Computed values

Within r2SCAN, the (10-10) surface of La3In2Ge (P-3m1, No. 164) (14.0 Å thin film) is found to have a mean density of states in a window of roughly ±0.2 eV centred on EF of 0.828 states/eV per atom.

Within PBEsol, the (010) surface of Ca2PdCuAl4 (Amm2, No. 38) (10.4 Å thin film) is found to have a mean density of states in a window of roughly ±0.2 eV centred on EF of 0.521 states/eV per atom.

A sheet of TiSn2Se6 (C2/m) (1 layer) was studied in rev-vdW-DF2, where its mean density of states in a window of roughly ±0.2 eV centred on EF equals 0.254 states/eV per atom.

Within AM05, the (100) surface of MnNbO4 (I-4m2) (5.8 Å film) is found to have a mean density of states in a window of roughly ±0.2 eV centred on EF of 0.144 states/eV per atom, a spin polarization near the Fermi level of 95.66 % and a max. atomic spin moment ms of 3.968 Bohr magnetons.

Within r2SCAN, Sc2SnN (P6_3/mmc, No. 194) is found to have a mean density of states in a window of roughly ±0.2 eV centred on EF of 0.302 states/eV per atom.

Within r2SCAN, the (100) surface of TiPd3 (I4/mmm, No. 139) (5.8 Å thin film) is found to have a mean density of states in a window of roughly ±0.2 eV centred on EF of 0.842 states/eV per atom.

The (11-20) surface of PdAuCuSn2 (P3m1, No. 156) (4.4 Å thin film) was studied in N12 (remark: doubtful), where its mean density of states in a window of roughly ±0.2 eV centred on EF equals 0.474 states/eV per atom.

Within HSE06, a slab model of the (100) surface of PdAg4Sn (slab thickness of about 9 Å, indexed in the ordered cell, Ag atoms nearest the surface replaced with Cu) is found to have a mean density of states in a window of roughly ±0.2 eV centred on EF of 0.323 states/eV per atom.

Within PBEsol, the (001) surface of tellurium (Pm-3m, No. 221) (9.5 Å thin film) (remark: doubtful) is found to have a mean density of states in a window of roughly ±0.2 eV centred on EF of 0.719 states/eV per atom.

The (100) surface of Ta6CrRu (I4/mmm, No. 139) (4.5 Å thin film) was studied in HSE06, where its mean density of states in a window of roughly ±0.2 eV centred on EF equals 0.880 states/eV per atom.

Within MS-PBEl, CrRh2 (I4/mmm, No. 139) is found to have a mean density of states in a window of roughly ±0.2 eV centred on EF of 0.887 states/eV per atom and an average electron speed at the Fermi level of 4.771 10⁵ m/s.

A (010) film of Y2GeAs (about 11 Å thick (on the ordered crystal's own axes)) was studied in HSE06, where its mean density of states in a window of roughly ±0.2 eV centred on EF equals 0.274 states/eV per atom.